DFT results

W substituting for Cu in amorphous Cu50Zr50 (averaged over sites) was studied in r2SCAN meta-GGA (remark: this method missed its lab check; a learned potential made the glass; some hops differ from the host atom's; only 1 site gave a value; sites were chosen for an easy hop of the host's atom), where its ΔEa vs Cu self-diffusion, vacancy hop (barrier difference − binding) equals -0.46 eV.